DFT results

monoclinic RbTlSe3 (P21/c) / DFT-r2SCAN / formation energy -0.6 eV per atom
tetragonal ZrTiN2 (P4/mmm) / DFT-r2SCAN / formation energy -1.9 eV per atom
hexagonal La2Au12Ga7 (P-6) / DFT-r2SCAN / formation energy -0.4 eV per atom
hexagonal thulium manganite (TmMnO3) (P63cm) / DFT-r2SCAN / formation energy -3.1 eV per atom
CaCl2-type calcium dibromide / r2SCAN+rVV10 / formation energy -2.3 eV per atom; vs measured: formation enthalpy = -683 kJ/mol (CaCl2 type)
rhombohedral LiGe3SbTe5 (R3m) / DFT-r2SCAN / formation energy -0.2 eV per atom
orthorhombic perovskite scandium orthoaluminate / DFT-r2SCAN / formation energy -3.6 eV per atom
orthorhombic La3AlGe (Fmmm) / DFT-r2SCAN / formation energy -0.6 eV per atom
Ba3WO6 (Fm-3m) / DFT-r2SCAN / formation energy -2.8 eV per atom
monoclinic manganese(II) metavanadate / r2SCAN+rVV10 / formation energy -2.5 eV per atom; vs measured: formation enthalpy = -477.9 kcal/mol (powder, 298.15 K, from the elements, solution calorimetry)
monoclinic Cu3MgFe2O8 (C2/m) / r2SCAN+U / formation energy -1.2 eV per atom
cubic V6AlSn (Pm-3) / DFT-r2SCAN / formation energy -0.2 eV per atom